Simulation summary

bilayer of ZrSSe (Se-Zr-S from the bottom) on ZrSSe (S-Zr-Se from the bottom) sliding from AbC AcB to AbC BaC stacking, atomic planes listed from the bottom, A/B/C for anions and a/b/c for cations; rev-vdW-DF2 (remark: not checked against measurements; sensitive to the choice of valence shells); shear-type domain boundary energy (Frenkel-Kontorova): 0.657 eV/nm; γDW (tensile, Frenkel-Kontorova): 1.037 eV/nm; tensile DW width (FK model): 6.63 nm
an O vacancy near the interface of amorphous Al2O3 on amorphous SiO2, 6.1 Å into the amorphous SiO2 from interface 1, total charge +1, reaction: among the atoms of Si-H-Si, a step that breaks Si-H and forms O-H; r2SCAN (remark: one path at one site in one model; may include a change elsewhere in the stack; not checked against measurements); energy difference between final and initial states, E_f − Ei: 2.19 eV
monoclinic HfO2 in P21/c, S on O's site next to interstitial H, charge 0, spin 1/2, on the O site with 3 Hf at a mean 2.08 Å, about C1 symmetry; PBEsol on HSE06 geometries (remark: this charge is never the stable one); integrated spin density summed over all H sites: 0.34 electrons; integrated spin density summed over all Hf sites: 0.17 electrons; integrated spin density summed over all O sites: 0.21 electrons; integrated spin density summed over all S sites: 0.29 electrons
pristine (001) facet of monoclinic-phase ZrO2, ordered monolayer of the carboxylic acid C11H5F17O2 (R-COOH → RCOO* + H*, R = 1H,1H,2H,2H-perfluorodecyl, H* on a surface anion); optB88-vdW on rev-vdW-DF2 geometries (remark: not checked against measurements; the surface may rebuild to a lower form; a small difference, which magnifies errors; at one density or more, includes a rearrangement of the surface); differential reaction energy per molecule from 1.86 to 2.48 molecules/nm² (negative = favorable): -3.3 eV; differential reaction energy per molecule from 2.48 to 3.73 molecules/nm² (negative = favorable): -3.2 eV
SiO2/4H-SiC (polar faces), Si atom (bonded to 3 O at 1.60 to 1.66 Å and 1 C at 2.03 Å; 1.2 Å from the defect's centre; 1.1 Å into the amorphous SiO2 from the interface at the C face (000-1) of 4H-SiC) at an O vacancy (charge 0; 0.7 Å into the amorphous SiO2 from the interface at the C face (000-1) of 4H-SiC) in a stack; HSE06 ΔSCF (remark: atoms' shifts narrowly missed their lab check; one small model of the interface; the frozen core made Si's shifts 12% too large in test molecules; includes this model's interface dipole); ΔBE(Si 2p) vs. the interior average of defect-free 4H-SiC: 1.97 eV
elementary step RuF5* → RuF4* + F* on NH-covered Ru(0001) with 7.9 preadsorbed NH per nm², supercell area of 1.02 nm²; harmonic transition-state theory on r2SCAN+rVV10//rev-vdW-DF2 (remark: the same calculation in rev-vdW-DF2 missed its lab check on clean surfaces' barriers; the layer rearranges into a higher form than its reference, and a lower one may exist; may be too fast, as any rise to the separated fragments isn't counted); log10 of the forward rate constant in s⁻¹ at 200 °C: 6.9; log10 of the forward rate constant in s⁻¹ at 300 °C: 8.1; log10 of the forward rate constant in s⁻¹ at 400 °C: 9.0; decadic logarithm of the reactive sticking coefficient at 300 °C in the absence of blocking by the layer: 0.0
InGaZnO4, O primary knock-on atom (PKA), Ga/Zn-ordered layered cell with b shortest and c longest, coordinated by 1 Ga and 3 In, 182-atom cell, 0 K, kick direction [-0.93 1 -0.13], 51° off the closest bond direction, missing the O atom 3.3 Å downrange by 0.7 Å, one MD trajectory at 20.6 eV recoil energy; r2SCAN molecular dynamics (remark: may be off, as a trajectory didn't conserve energy well); kinetic energy of the primary knock-on atom at 2.85 fs: 19.92 eV; kinetic energy of the primary knock-on atom at 4.28 fs: 18.99 eV; kinetic energy of the primary knock-on atom at 5.73 fs: 17.82 eV; kinetic energy of the primary knock-on atom at 8.73 fs: 15.43 eV; kinetic energy of the primary knock-on atom at 12.78 fs: 12.89 eV; kinetic energy of the primary knock-on atom at 19.1 fs: 8.59 eV
Mo(CO)6 on 1 ML Cl-capped Si(111) (one Cl atop each top Si), molecularly adsorbed at 0.87 per nm²; r2SCAN+rVV10; total Bader charge summed over the adsorbate atoms, net of nuclear charge: -0.01 e; vacuum level shift ΔE_vac due to adsorption: 0.01 eV
hydroxylated α-Al2O3(0001), with 15.3 bridging OH per nm², band of the bend of OH bonded to two Al (mixed with the bend of OH bonded to two Al and Zn; the 4th highest in wavenumber of 4 such; one mode per cell) at the reacting site after the step O-SiMe3* + ZnEt2 → O-ZnEt* + SiMe3Et (earlier: SiMe3(NMe2) binds at O-H and loses NMe2 as HNMe2), 1.4 nm² cell; PBEsol (remark: not checked against measurements; another conformer than in r2SCAN+rVV10; the product may have lower forms; less sure, as it couples to atoms that were held; rough, from few k-points); integrated IR absorption intensity per cell, summed over both in-plane polarisations: 180 km/mol
Bi-doped Σ13 (510)[001] symmetric tilt grain boundary in bcc Mo, one impurity atom per 0.76 nm²; RPBE (remark: only its sign in r2SCAN was checked against measurements); change in Griffith work of interfacial separation per solute atom (Rice-Wang, negative if embrittling), solute kept at the site where cleavage finds it: -2.44 eV
amorphous Ga-Zn oxide (Ga:Zn = 1:5), O atom (neighbours Ga at 1.85 Å (which has 4 O), Zn at 1.91 Å (3 O), Zn at 1.99 Å (4 O); 3.46 Å from the defect) at an O vacancy holding one H (charge 0; as H on metal; the missing O was bonded to 4 Zn; nearest metals Zn at 1.9 Å, Zn at 1.9 Å, Zn at 2.2 Å, Zn at 2.7 Å and Zn at 2.9 Å); LAK on r2SCAN geometries (remark: a learned potential made the glass; it may ionize in a larger cell; this form is never the stable one in HSE06); s-like net spin within the atom's PAW radius: 0.009 electrons; p-orbital spin population in the atom's PAW sphere: 0.074 electrons
AlCl3* → AlCl2* + Cl* on Al3Sc(111) (Al/Sc-terminated) with 2.5 nm⁻² of preadsorbed acetylacetonate, 2.03 nm² cell, acac: acetylacetonate; harmonic transition-state theory on RPBE//rev-vdW-DF2 (remark: the barrier may be too high, as the path starts above the reactants' lowest state; may be too fast, as any rise to the separated fragments isn't counted); decadic logarithm of the reactive sticking coefficient at 300 °C in the absence of blocking by the layer: -0.4
diffusion of Hf within the plane of the Σ3 (111)/[1-10] symmetric tilt GB of FCC Cu; PBEsol (remark: the same calculation in r2SCAN missed its lab check); Ea along [1-10], with any defect formation energy included: 1.71 eV; Ea along [11-2], with any defect formation energy included: 1.71 eV; activation energy difference relative to bulk diffusion, along the easiest direction: -0.03 eV; effective boundary activation energy with segregation, Qgb + E_seg, minus the bulk activation energy (lowest-Q direction): 0.01 eV
polar orthorhombic (Pca21) Hf0.5Zr0.5O2 with Sr on 3.12% of the cation sites and compensating vacancies on 1.56% of the O sites, (001) epitaxial film, biaxial strain of +1%, alloy modelled by one Zr16Hf15SrO63 SQS, spatially uniform switching via a tetragonal structure; PBEsol (remark: the same calculation in r2SCAN+rVV10 missed its lab check; real films switch at far lower fields); theoretical intrinsic coercivity from the steepest slope of the polarization-reversal path, forward: 11.0 MV/cm; backward-switching intrinsic Ec, from the steepest gradient of the energy–polarization path: 7.9 MV/cm
Si–Si bond of the Si cluster Si(SiH3)3–SiH3 oxidized by aqueous CH3C(O)OOH in the presence of HF, 3 extra explicit H2O, preassociated etchant at 1 mol/L, multistep oxidation; LC-ωPBE-D3(BJ)/SMD//B3LYP-D4 (remark: this method missed its lab check); Gibbs energy of activation at 25 °C taken as the largest increase from the reactants or any preceding minimum: 127.0 kJ/mol; log10 k (Eyring, per bond, k in s⁻¹, 25 °C, 1 M preassociated etchant): -9.5
hydrogen ingress at the stepped (211) face of rhodium, from the most stable absorbed state of H at depth ≤ 2.15 Å to that at depth 2.15–4.3 Å, at 1.4 atoms/nm², tunneling ignored; r2SCAN+rVV10 + harmonic transition-state theory on rescaled rev-vdW-DF2 geometries and vibrations (remark: the same calculation in rev-vdW-DF2 missed its lab check; the slab may have a lower magnetic state); log₁₀(k/s⁻¹) at 200 °C: 6.3; log₁₀(k/s⁻¹) at 300 °C: 7.5; log₁₀(k/s⁻¹) at 400 °C: 8.3